V3W in Pm-3n, (310) facet by DFT (r2SCAN) => work function φ 4.20 eV
ErHg2In in Fm-3m, (331) facet by DFT (LDA) => work function φ 4.44 eV
Sc2TiPt6Al3 in I4/mmm, (103) facet by DFT (r2SCAN) => work function φ 4.68 eV
nickel(II) sulfide (NiS) in P2_13, (110) facet, spin-restricted by DFT-PBEsol => work function φ 5.20 eV